First-principles data

Task: estimate the r²SCAN+U result for the (101̄4) facet of calcite-type ferric borate [R3̄c, no. 167].
Answer: surface energy 0.86 J/m²

Task: estimate the r²SCAN+D4 result for the (0001) facet of GaGeSe [P3̄m1, no. 164].
Answer: surface energy 0.12 J/m²

Q: What does DFT (r2SCAN) give for the (001) surface of CaPr2YZn2 [P4mm]?
A: The surface energy is 0.64 J/m².

Task: estimate the DFT-PBEsol result for the (105) surface of ScCo2Si2 [I4/mmm] (no spin).
Answer: surface energy 2.16 J/m²

Q: What does DFT (r2SCAN) give for the (211) surface of Mg6CBi2 [Fm-3m]?
A: The surface energy is 0.75 J/m².

Q: What does DFT (r2SCAN) give for the (011̄5) facet of FeMn₃Y₂ [R3̄m, no. 166]?
A: The surface energy is 1.41 J/m².

Q: What does r²SCAN+rVV10 give for the (101̄0) facet of AlLiP₂S₆ [P3̄1c, no. 163]?
A: The surface energy is 0.44 J/m².

Task: estimate the r²SCAN+rVV10 result for the (100) surface of PdPtP4 [P21/c].
Answer: surface energy 1.64 J/m²

Q: What does DFT (r2SCAN) give for the (010) surface of Tl2Ta3NbO11 [C2221]?
A: The surface energy is 0.73 J/m².

Task: estimate the DFT (r2SCAN) result for the (10-10) surface of Rb2Si4O9 [P63/m].
Answer: surface energy 1.10 J/m²

Q: What does DFT (r2SCAN) give for the (111) facet of InRhMg [Fdd2, no. 43]?
A: The surface energy is 1.12 J/m².

Task: estimate the DFT (r2SCAN) result for the (010) surface of Mg2Cu6Si3 [Ibam] (remark: perhaps lowered by a distortion).
Answer: surface energy 0.77 J/m²

Task: estimate the DFT (r2SCAN) result for the (011̄1) facet of MoTa₄HfAs₆ [P3m1, no. 156].
Answer: surface energy 1.34 J/m²

Q: What does DFT (r2SCAN) give for the (010) facet of Cd₄GeTeS₅ [Cc, no. 9]?
A: The surface energy is 0.38 J/m².

Q: What does r²SCAN+rVV10 give for the (101̄0) facet of Bi₃Pb₄ [P6₃/m, no. 176]?
A: The surface energy is 0.44 J/m².

Q: What does DFT (r2SCAN) give for the (021) facet of Sn₈Si₄TeSe₅S₁₀ [P1, no. 1]?
A: The surface energy is 0.14 J/m².

Task: estimate the DFT (r2SCAN) result for the (31-2) surface of Cs3Bi2V3O12 [Cc].
Answer: surface energy 0.38 J/m²

Q: What does r²SCAN+rVV10 give for the (112̄0) facet of In₆AsP₅ [P31m, no. 157]?
A: The surface energy is 0.73 J/m².

Q: What does DFT (r2SCAN) give for the (011) facet of GeOS [I2₁2₁2₁, no. 24]?
A: The surface energy is 0.64 J/m².

Q: What does DFT (r2SCAN) give for the (010) facet of Ti₃Gd₄O₁₂ [P1̄, no. 2]?
A: The surface energy is 0.99 J/m².

Task: estimate the DFT (r2SCAN) result for the (101) facet of Mg₂Lu₂LiAsS₄ [C2/m, no. 12].
Answer: surface energy 0.55 J/m²

Q: What does DFT (r2SCAN) give for the (11-2) surface of Ba2Hg(BO3)2 [C2/c]?
A: The surface energy is 0.27 J/m².

Task: estimate the DFT (r2SCAN) result for the (100) facet of Ti₂AgGdO₆ [Pmc2₁, no. 26] (remark: may be polar).
Answer: surface energy 1.54 J/m²

Q: What does DFT (r2SCAN) give for the (110) facet of La₂BaS₂F₄ [I4/mmm, no. 139]?
A: The surface energy is 0.50 J/m².